1. Ni₄In₃Sn₃Sb₂ (space group R3m, No. 160): PBEsol density of states within about 0.4 eV of the Fermi level 0.400 states/eV per atom
2. TiNbCu₄Al₂ (space group P4/mmm, No. 123), ε_biax = +2% in the (001) plane: PBEsol density of states within about 0.4 eV of the Fermi level 0.613 states/eV per atom, spin polarisation near the Fermi level 1.84 %, largest spin moment on one atom 0.484 μB, mean in-plane stress, positive in tension 2.006 GPa